DFT results

| compound | space group | case | method | remark | result |
|---|---|---|---|---|---|
| pristine (100) surface of TiN | - | tetrakis(dimethylamido)hafnium adsorbed on a full inhibitor layer of aniline (bound by aniline → C6H6N* + ½ H2; 4.5 per nm²), 1.78 nm² surface unit cell | optB88-vdW//r²SCAN+rVV10 | not checked against measurements; its electronic state is in doubt | molecular adsorption energy (negative if bound) -0.86 eV |
| MoF5* + SiI3* → MoF4* + SiFI3* on Mo3Si(110) (Si termination) | - | - | optB88-vdW//rev-vdW-DF2 | this method puts whole depositions too far uphill; a bond is so stretched that an adsorbate may be little more than its pieces | Δ_rE for separately adsorbed species -0.68 eV |
| an isolated pair of neutral K and Ru atoms | - | lowest electronic state found, the interaction energy over the bare nuclei's repulsion | scalar-relativistic r²SCAN | not checked against measurements | Coulomb screening factor for atoms 0.25 Å apart 0.184; Coulomb screening factor for atoms 0.3 Å apart 0.147; Coulomb screening factor for atoms 0.35 Å apart 0.118; Coulomb screening factor for atoms 0.4 Å apart 0.0932; Coulomb screening factor for atoms 0.45 Å apart 0.0752; Coulomb screening factor for atoms 0.5 Å apart 0.0617 |
| Al2Y | #227 | chemical (antisite) disorder, long-range atomic order 0.76, ordered limit 1, random limit 0 | r²SCAN on PBEsol geometries | - | density of states at the Fermi level 0.51 states/(eV atom); energy per atom relative to the perfect crystal 0.184 eV per atom |
| a-InGaZnO4 with a surface OH coverage of 6.9 per nm² | - | reaction O-[C3H9Si]* + Hf(NMe2)4 → O-Hf(NMe2)3* + [C3H9Si]NMe2 (Hf(NMe2)4 = tetrakis(dimethylamido)hafnium) at a full inhibitor layer of (dimethylamino)trimethylsilane (bound by SiMe3(NMe2) + H* → SiC3H9* + C2H7N; 3.4 per nm²), 1.16 nm² supercell, gas pressure 10 Pa | transition-state theory on r²SCAN+rVV10 | not checked against measurements; from a constrained structure, not a true saddle; one patch of a glass that a learned potential made; the slab has a lower form; with estimated vibrations | log10 of the net rate per site in s⁻¹ at 150 °C, for this reaction in the absence of competing ones -30.8; log10 of the net rate per site in s⁻¹ at 250 °C, for this reaction in the absence of competing ones -26.0; log10 of the net rate per site in s⁻¹ at 350 °C, for this reaction in the absence of competing ones -22.7 |
| SiMe3F adsorbed on α-cristobalite SiO2(101) with 4.9 single silanols per nm² | - | not dissociated, surface concentration 0.61E14 cm-2 | HSE06-D3//r²SCAN+rVV10 | the same calculation in r2SCAN+rVV10 missed its lab check | adsorption energy, negative when adsorption is favourable -0.61 eV |
| Mo5Si3 | I4/mcm | interstitial Mo, in an open site, not as a dumbbell, lowest such form found | RPBE + dilute-defect thermodynamics | not checked against measurements | apparent activation energy of defect formation at 300 °C in the perfectly stoichiometric compound 5.73 eV; effective defect formation energy E_f,eff from the local Arrhenius slope of concentration at 300 °C, off-stoichiometric with 0.2 at.% excess Mo 5.35 eV; effective defect formation energy E_f,eff from the local Arrhenius slope of concentration at 300 °C, off-stoichiometric with 0.2 at.% excess Si 6.33 eV |
| monoclinic zirconium(IV) oxide | - | complex of the H interstitial and Sr at the Zr position (H_i–Sr_Zr), charge -1, C1 symmetry, local vibrational mode: the highest of 2, mainly a stretch of O-H | r²SCAN | the structure may be metastable in r2SCAN | proportion of the vibrational mode's kinetic energy localised on the hydrogen of the defect 0.94; modal KE fraction (O neighbour, 0.98 Å from defect H) 0.06 |
| a-HfO2 with a surface OH coverage of 6.7 per nm² | - | reaction Hf(NMe2)4 → HfC8H24N4(H)* (in which the surface's O-H bond parts, with what it took from the surface in brackets; Hf(NMe2)4 = tetrakis(dimethylamido)hafnium) at a full inhibitor layer of pivalic acid (bound by tBuCOOH + OH* → C5H9O2* + H2O; 3.3 per nm²), 1.19 nm² supercell, gas pressure 10 Pa | transition-state theory on r²SCAN+rVV10 | not checked against measurements; a product has no bond to the surface, and might desorb; an unconfirmed saddle; one patch of a glass that a learned potential made; the product can fall back, so it assumes a further step that takes 1 s; with estimated vibrations | log10 of the net rate per site in s⁻¹ at 150 °C, for this reaction in the absence of competing ones -28.6; log10 of the net rate per site in s⁻¹ at 250 °C, for this reaction in the absence of competing ones -27.1; log10 of the net rate per site in s⁻¹ at 350 °C, for this reaction in the absence of competing ones -26.1 |
| indium zinc oxide (amorphous, 1 In per 5 Zn) | - | Zn atom (bonded to 4 O; 3.88 Å from the defect) at an O vacancy (charge 0; the missing O was bonded to 1 In and 3 Zn; nearest metals Zn at 1.7 Å, Zn at 1.8 Å, Zn at 2.1 Å, In at 2.2 Å and Zn at 2.9 Å) | r²SCAN | not checked against measurements; a learned potential made the glass; it may ionize in a larger cell; with the core hole its sign may differ | Zn 1s binding energy shift in the initial-state approximation, relative to the Zn mean in the pristine film 0.06 eV; initial-state Zn 1s core-level shift (CLS) from the same atom's binding energy in the pristine structure 0.08 eV |
| bare Ru(0001) surface | - | O atom (in OH; bonded to H, and to 3 Ru of the surface) of reacted MeSO3H (split into CH3O2S (on Ru) and OH (on Ru)), surface coverage 0.99 nm⁻² | r²SCAN ΔSCF on r²SCAN+rVV10 geometries | its lab check passed, but had no case like this; other products may be lower | O 1s core-level binding energy relative to E_F (calibrated against one experimental peak) 531.40 eV |
| anatase-type TiO2 containing 1 oxygen vacancy and 1 Ti-site Zn for every 8 formula units | - | fully optimized lattice, most stable atomic arrangement found | PBEsol | the same calculation in r2SCAN+rVV10 missed its lab check; these methods wrongly put other TiO2 phases below rutile | total energy referenced to the rutile polymorph -34.4 meV per formula unit |
| rhodium aluminide | #221 | freestanding (100) thin film (t = 0.74 nm), 5-layer slab, Al-terminated on both sides | r²SCAN | magnetic here, unlike the bulk, perhaps spuriously | relaxed interlayer distance between layers 1 and 2 from the top 1.412 angstrom; relaxed interlayer distance between layers 2 and 3 from the top 1.579 angstrom; relaxed interlayer distance between layers 3 and 4 from the top 1.579 angstrom |
| H interstitial near the amorphous HfO2/amorphous Al2O3 interface | - | on the a-HfO2 side, 2.3 Å from interface 2, bonds: 1 O at charge +1, 2 Hf at charge -1, Fermi level at the valence band maximum of a-HfO2, chemical potential from H2 molecules | HISS | one site in one model; the H stays a proton, with its electrons on the stack's own atoms; not checked against measurements | defect formation energy E_f for q = 0 1.54 eV |
| 5-layer stack of BN in Ab Ca Ac Cb Bc stacking | - | stacking order: bottom → top, anions: uppercase | rev-vdW-DF2 with spin-orbit coupling | not checked against measurements | avg. ESP at layer 2 atoms minus avg. ESP at layer 1 atoms (bottom-up numbering) -105.0 mV; avg. ESP at layer 3 atoms minus avg. ESP at layer 2 atoms (bottom-up numbering) 1.4 mV; avg. ESP at layer 4 atoms minus avg. ESP at layer 3 atoms (bottom-up numbering) 135.0 mV; avg. ESP at layer 5 atoms minus avg. ESP at layer 4 atoms (bottom-up numbering) -24.3 mV |
| wurtzite GaN co-doped with Ca (16.7% of cation sites) and Hf (16.7% of cation sites) | - | (0001)-oriented film at 0% biaxial strain, single Ga32Ca8Hf8N48 special quasirandom structure | LDA | not checked against measurements | static dielectric tensor component ε_11 = ε_22 at constant strain (3 ∥ c) 11.35; c-axis static dielectric constant, strain-clamped 13.69 |